GGA-PBEsol gives a (010) surface slab of NiV2Se4 (about 8 Å thick, with sulfur in place of the outermost selenium) a vacuum work function of 5.03 eV.
rev-vdW-DF2 predicts that a sheet of FeCoPBr (Pmm2) (3 layers) (remark: doubtful) has a vacuum work function of 3.57 eV.
GGA-PBEsol predicts that a (10-10) film of La3Pt2NiSn3 (about 13 Å thick (on the ordered crystal's own axes)) has a vacuum work function of 2.90 eV.
r²SCAN predicts that the (110) surface plane of TaCu2Al (No. 123) (6.1 Å thin film) has a vacuum work function of 4.43 eV.
r2SCAN+rVV10 predicts that the (001) surface plane of RhPt2 (No. 141) (11.6 Å thin film) has a vacuum work function of 5.56 eV.
HISS+SOC gives the (11-20) surface plane of NiAuSnSb (No. 156) (10.3 Å thin film) a vacuum work function of 4.78 eV.
HSE predicts that the (110) surface plane of Zr2TiNb2N5 (No. 107) (4.4 Å thin film) has a vacuum work function of 2.73 eV.
optB88-vdW predicts that the (001) surface plane of Sr2P (No. 227) (12.5 Å thin film) has a vacuum work function of 1.46 eV.
HSE gives a (100) surface slab of Pd5Au7 (t_film ≈ 13 Å, surface ∥ parent {10-12}_hex) a vacuum work function of 5.19 eV.
r²SCAN gives the (110) surface plane of ScPt2In (No. 225) (6.9 Å thin film) a vacuum work function of 4.27 eV.
vdW-DF2 gives the (100) surface of Ta2NbGe2 (P4/mbm) (6.8 Å film) a vacuum work function of 4.75 eV.
LDA predicts that the (11-20) surface plane of BaCu2In (No. 166) (9.0 Å thin film) has a vacuum work function of 3.37 eV.
r²SCAN gives a (110) surface slab of MgScAu2 (about 9 Å thick, with copper in place of the outermost gold) a vacuum work function of 3.54 eV.
HSE predicts that the (110) surface plane of Hf3ZrFe4 (No. 123) (11.0 Å thin film) has a vacuum work function of 4.33 eV.
r²SCAN gives the (10-11) surface of Sc2Ag2C (R-3m) (11.2 Å film) (remark: doubtful: the cells may differ in a second way, such as a distortion that only some of them made, so their differences needn't come from the stated change) a vacuum work function of 2.95 eV.
HSE gives the (100) surface plane of RhCo5Ni2 (No. 59) (6.0 Å thin film) a vacuum work function of 4.59 eV.
WC predicts that the (10-11) surface plane of HfTa2Nb2 (No. 166) (11.7 Å thin film) has a vacuum work function of 3.80 eV.
rMS-RPBEl gives the (100) surface plane of CaPdAgSi2 (No. 119) (8.4 Å thin film) a vacuum work function of 3.78 eV.
GGA-PBEsol predicts that the (001) surface plane of WSTe (No. 216) (15.2 Å thin film) has a vacuum work function of 4.80 eV.
HSE predicts that the (10-10) surface of YbPdPb (P-62m) (13.5 Å film) has a vacuum work function of 3.26 eV.
r²SCAN predicts that the (10-10) surface plane of Mg2Pd3Sn (No. 164) (11.7 Å thin film) has a vacuum work function of 3.67 eV.
As measured, HoB12 (phase not stated) has a work function of 4.43 eV (compact sample, effective value at 1900 K, thermionic emission). r²SCAN gives the (001) surface plane of holmium dodecaboride (HoB12) (No. 225) (3.7 Å thin film) (remark: doubtful) a vacuum work function of 5.95 eV.
HISS predicts that the (10-11) surface plane of Ag7Cu2 (No. 164) (9.7 Å thin film) has a vacuum work function of 4.12 eV.
r2SCAN+SOC gives the (001) surface of Au2Ag3In2 (C2/m) (13.1 Å film) a vacuum work function of 4.24 eV.
HSE12s predicts that the (110) surface plane of TaAu4 (No. 139) (8.2 Å thin film) has a vacuum work function of 4.62 eV.
r²SCAN predicts that the (010) surface plane of W2NiB2 (No. 71) (6.8 Å thin film) has a vacuum work function of 5.08 eV.
mBEEF gives the (010) surface plane of PtAgO2 (No. 12) (7.7 Å thin film) a vacuum work function of 5.38 eV.
GGA-PBEsol gives the (010) surface plane of Rh3Zn2Al (No. 65) (6.3 Å thin film) a vacuum work function of 4.93 eV.
GGA-PBEsol predicts that the (100) surface plane of YNiGe2 (No. 63) (4.0 Å thin film) has a vacuum work function of 4.07 eV.
r²SCAN predicts that the (101) surface plane of NbFe4Pt5 (No. 123) (10.8 Å thin film) has a vacuum work function of 4.55 eV.
v2-sregTM predicts that the (001) surface plane of La4Ir2Rh (No. 12) (12.6 Å thin film) has a vacuum work function of 2.85 eV.
r²SCAN predicts that a Vac_{Ti}^{×} center in a sheet of GeTiTe3 (supercell of 30 atoms) has a vacuum work function of 5.08 eV.